{"compound": "amorphous GaSbSe (atomic ratio Ga:Sb:Se = 13:28:59)", "method": "r²SCAN with HSE06's shift", "remark": "a learned potential made the glass; this method failed a lab check: Tauc gap, between like materials", "calculated optical band gap Eg from the Tauc plot [eV]": 1.48}
{"compound": "amorphous Nb–Ta–Ti–O (18.2 at.% Nb, 8.4 at.% Ta, 2.3 at.% Ti and 71.1 at.% O)", "method": "r²SCAN+rVV10", "remark": "a learned potential made the glass", "mass density (ρ) [g/cm3]": 5.124, "modulus of elasticity in tension [GPa]": 73.9, "average cation coordination number": 5.52, "average distance between bonded atoms [Å]": 1.956, "formation energy per atom [eV/atom]": -2.92}
{"compound": "amorphous Ge–Si–Nb–O (21.5 at.% Ge, 6.2 at.% Si, 4.9 at.% Nb and 67.5 at.% O)", "method": "r²SCAN+rVV10", "remark": "a learned potential made the glass", "mass density (ρ) [g/cm3]": 3.332, "modulus of elasticity in tension [GPa]": 44.5, "average cation coordination number": 4.19, "average distance between bonded atoms [Å]": 1.760, "formation energy per atom [eV/atom]": -2.12}
{"compound": "amorphous La–Si–Te–O (10.5 at.% La, 5.3 at.% Si, 19.3 at.% Te and 64.9 at.% O)", "method": "r2SCAN meta-GGA", "remark": "a learned potential made the glass", "ε(0)": 17.2}
{"compound": "amorphous AgAsSe (atomic ratio Ag:As:Se = 10:35:55)", "method": "r²SCAN with HSE06's shift", "remark": "a learned potential made the glass; this method failed a lab check: Tauc gap, between like materials", "calculated optical band gap Eg from the Tauc plot [eV]": 1.18}
{"compound": "amorphous GaSiTeSe (atomic ratio Ga:Si:Te:Se = 10:10:58:22)", "method": "r²SCAN with HSE06's shift", "remark": "a learned potential made the glass; this method failed a lab check: Tauc gap, between like materials", "calculated optical band gap Eg from the Tauc plot [eV]": 0.894}
{"compound": "amorphous Hf64Si36 oxynitride with 44% N", "method": "r2SCAN meta-GGA", "remark": "a learned potential made the glass", "ε(0)": 16.0}
{"compound": "amorphous Al–Zr–Hf–O (13.9 at.% Al, 13.2 at.% Zr, 8.6 at.% Hf and 64.3 at.% O)", "method": "r2SCAN meta-GGA", "remark": "a learned potential made the glass", "ε(0)": 17.5}
{"compound": "amorphous Sn–Zn–Ga–O (25.4 at.% Sn, 9.2 at.% Zn, 2.2 at.% Ga and 63.2 at.% O)", "method": "r²SCAN+rVV10", "remark": "a learned potential made the glass", "mass density (ρ) [g/cm3]": 6.437, "modulus of elasticity in tension [GPa]": 124, "average cation coordination number": 5.50, "average distance between bonded atoms [Å]": 2.048, "formation energy per atom [eV/atom]": -1.74}
{"compound": "amorphous Si–Y–Al–O (14.1 at.% Si, 12.6 at.% Y, 10.4 at.% Al and 62.8 at.% O)", "method": "r2SCAN meta-GGA", "remark": "a learned potential made the glass", "ε(0)": 9.32}
{"compound": "amorphous Si–Ca–B–Ti–O (20.7 at.% Si, 6.2 at.% Ca, 5.1 at.% B, 4.3 at.% Ti and 63.8 at.% O)", "method": "r2SCAN meta-GGA", "remark": "a learned potential made the glass", "ε(0)": 6.70}
{"compound": "amorphous MoNiNb (atomic ratio Mo:Ni:Nb = 56:32:12)", "method": "r2SCAN meta-GGA", "remark": "a learned potential made the glass", "mass density (ρ) [g/cm3]": 9.576, "CN_avg": 12.6, "average distance between bonded atoms [Å]": 2.765, "formation energy per atom [eV/atom]": 0.163}
{"compound": "amorphous Sb16Ge15Te62Se7", "method": "r²SCAN with HSE06's shift", "remark": "a learned potential made the glass", "index of refraction at 1550 nm": 4.621}
{"compound": "amorphous Fe82B12Ta6", "method": "r2SCAN meta-GGA", "remark": "a learned potential made the glass", "mass density (ρ) [g/cm3]": 8.352, "CN_avg": 12.4, "average distance between bonded atoms [Å]": 2.548, "formation energy per atom [eV/atom]": 0.0727}
{"compound": "amorphous SiCN:H (27 at.% Si, 29 at.% C, 16 at.% N and 28 at.% H, 2.484 g/cm3)", "method": "r²SCAN with HSE06's shift", "remark": "a learned potential made the glass; this method failed a lab check: refractive index", "index of refraction at 633 nm": 2.178}
{"compound": "amorphous Co61B22Ta17", "method": "r2SCAN meta-GGA", "remark": "a learned potential made the glass", "mass density (ρ) [g/cm3]": 10.71, "CN_avg": 11.9, "average distance between bonded atoms [Å]": 2.463, "formation energy per atom [eV/atom]": -0.0653}
{"compound": "amorphous Ti–Te–O (4.3 at.% Ti, 29 at.% Te and 66.7 at.% O)", "method": "r²SCAN+rVV10", "remark": "a learned potential made the glass", "mass density (ρ) [g/cm3]": 5.417, "modulus of elasticity in tension [GPa]": 47.8, "average cation coordination number": 4.32, "average distance between bonded atoms [Å]": 1.961, "formation energy per atom [eV/atom]": -1.37}
{"compound": "amorphous Ge25Se61S14", "method": "r²SCAN with HSE06's shift", "remark": "a learned potential made the glass", "index of refraction at 1550 nm": 2.349}
{"compound": "amorphous Si–P–Ge–O (23.9 at.% Si, 6.1 at.% P, 2.3 at.% Ge and 67.7 at.% O)", "method": "r²SCAN with HSE06's shift", "remark": "a learned potential made the glass", "calculated optical band gap Eg from the Tauc plot [eV]": 6.46, "index of refraction at 633 nm": 1.467}
{"compound": "amorphous La37Si33Al30 oxide", "method": "r²SCAN+rVV10", "remark": "a learned potential made the glass", "mass density (ρ) [g/cm3]": 4.278, "modulus of elasticity in tension [GPa]": 84.3, "average cation coordination number": 5.25, "average distance between bonded atoms [Å]": 2.116, "formation energy per atom [eV/atom]": -3.38}
{"compound": "amorphous Ge18As12Se45S25", "method": "r²SCAN with HSE06's shift", "remark": "a learned potential made the glass; this method failed a lab check: Tauc gap, between like materials", "calculated optical band gap Eg from the Tauc plot [eV]": 1.97}
{"compound": "amorphous Ta–Sr–Hf–O (12.7 at.% Ta, 12.4 at.% Sr, 10.2 at.% Hf and 64.7 at.% O)", "method": "r²SCAN+rVV10", "remark": "a learned potential made the glass", "mass density (ρ) [g/cm3]": 7.028, "modulus of elasticity in tension [GPa]": 79.7, "average cation coordination number": 6.16, "average distance between bonded atoms [Å]": 2.239, "formation energy per atom [eV/atom]": -3.37}
{"compound": "amorphous Sn–Ga–In–O (20.5 at.% Sn, 9 at.% Ga, 6.5 at.% In and 64.1 at.% O)", "method": "r²SCAN+rVV10", "remark": "a learned potential made the glass", "mass density (ρ) [g/cm3]": 6.368, "modulus of elasticity in tension [GPa]": 121, "average cation coordination number": 5.54, "average distance between bonded atoms [Å]": 2.049, "formation energy per atom [eV/atom]": -1.81}
{"compound": "amorphous Si–Al–Y–O–N (26.5 at.% Si, 6.8 at.% Al, 6.8 at.% Y, 32.9 at.% O and 27 at.% N)", "method": "r²SCAN+rVV10", "remark": "a learned potential made the glass", "mass density (ρ) [g/cm3]": 3.355, "modulus of elasticity in tension [GPa]": 146, "average cation coordination number": 4.46, "average distance between bonded atoms [Å]": 1.878, "formation energy per atom [eV/atom]": -2.25}
{"compound": "amorphous GeAsTeSe (atomic ratio Ge:As:Te:Se = 37:28:5:30)", "method": "r²SCAN with HSE06's shift", "remark": "a learned potential made the glass", "index of refraction at 1550 nm": 3.895}
{"compound": "amorphous Si–Al–Y–O (22.1 at.% Si, 7.8 at.% Al, 5.7 at.% Y and 64.4 at.% O)", "method": "r2SCAN meta-GGA", "remark": "a learned potential made the glass", "ε(0)": 6.54}
{"compound": "amorphous GeTeS (atomic ratio Ge:Te:S = 31:33:36)", "method": "r2SCAN meta-GGA", "remark": "a learned potential made the glass", "ε(0)": 14.4}
{"compound": "amorphous Si–Zn–Ti–O (19.2 at.% Si, 14.9 at.% Zn, 4.2 at.% Ti and 61.7 at.% O)", "method": "r2SCAN meta-GGA", "remark": "a learned potential made the glass", "ε(0)": 7.37}
{"compound": "amorphous In–Si–W–Mg–O (25.7 at.% In, 6 at.% Si, 3.4 at.% W, 2.2 at.% Mg and 62.8 at.% O)", "method": "r²SCAN with HSE06's shift", "remark": "a learned potential made the glass", "calculated optical band gap Eg from the Tauc plot [eV]": 3.19, "index of refraction at 633 nm": 1.980}
{"compound": "amorphous Sn–Zr–Zn–O (21.8 at.% Sn, 10.2 at.% Zr, 2 at.% Zn and 66 at.% O)", "method": "r²SCAN with HSE06's shift", "remark": "a learned potential made the glass", "calculated optical band gap Eg from the Tauc plot [eV]": 3.31, "index of refraction at 633 nm": 2.066}
{"compound": "amorphous Zn66Hf25In9 oxide", "method": "r²SCAN+rVV10", "remark": "a learned potential made the glass", "mass density (ρ) [g/cm3]": 7.020, "modulus of elasticity in tension [GPa]": 106, "average cation coordination number": 4.84, "average distance between bonded atoms [Å]": 2.042, "formation energy per atom [eV/atom]": -2.26}
{"compound": "amorphous Hf51Ta49 oxide", "method": "r²SCAN+rVV10", "remark": "a learned potential made the glass", "mass density (ρ) [g/cm3]": 8.657, "modulus of elasticity in tension [GPa]": 121, "average cation coordination number": 6.24, "average distance between bonded atoms [Å]": 2.054, "formation energy per atom [eV/atom]": -3.36}